Simulation summary

| compound | space group | method | computed Eg [eV] |
|---|---|---|---|
| Hf2TiO6 | P42/mnm | HISS | 5.12 |